AgCuZnSnTe4 [Aem2] by PET-OMAD-S (machine-learned potential) -> E_f -0.1 eV atom⁻¹
Y2ZnHfO6 [C2/m] by SevenNet-l3i5+D3(BJ) (machine-learned potential) -> E_f -3.1 eV atom⁻¹
84R-carborundum by DFT (r2SCAN) -> E_f -0.4 eV atom⁻¹ [experiment: SiC (cubic, beta, F-43m): formation enthalpy = -65.3 kJ/mol (298.15 K)]
Rh12Mn2CrTi [#139] by DFT-PBEsol -> E_f -0.2 eV atom⁻¹
Al2Fe7 [#164] by BEEF-vdW (remark: doubtful: it includes the strain energy of another functional's geometry) -> E_f -0.2 eV atom⁻¹
Mo2PtSe2Te4 [#187] by rev-vdW-DF2 -> E_f -0.1 eV atom⁻¹
CoRu2Ta [#25] by DFT (r2SCAN) -> E_f -0.1 eV atom⁻¹
YSc5N6 [#123] by DFT (LDA) (remark: doubtful: it includes the strain energy of another functional's geometry) -> E_f -2.5 eV atom⁻¹
CaInLaTe3 [#63] by hybrid DFT (HSE06) -> E_f -1.2 eV atom⁻¹
AlAu2BO4 [#82] by vdW-DF2 -> E_f -1.7 eV atom⁻¹
AlIn3P3As [#25] by DFT (r2SCAN) -> E_f -0.4 eV atom⁻¹
BiSn2Au [#123] by TM -> E_f -0.1 eV atom⁻¹